First-principles data

monoclinic HfO₂, arsenic substituting for hafnium (As(Hf)), total magnetization (μB): 0 for q = -3, 1 for q = -4 by HSE06 (remark: one charge is never the lowest (negative U); the same atoms are lower as another defect; it has rearranged away from the named sites) → (3−/4−) CTL above the VBM 5.64 eV, (3−/4−) CTL below the CBM 0.08 eV
gas-phase dissociative electron attachment e⁻ + Ru(dmbd)(CO) → Ru(CO)⁻ + dmbd, dmbd: 2,3-dimethylbutadiene by PBE0-D3(BJ)//ωB97X-D3(BJ) (remark: not checked against measurements) → thermochemical threshold at 0 K 1.63 eV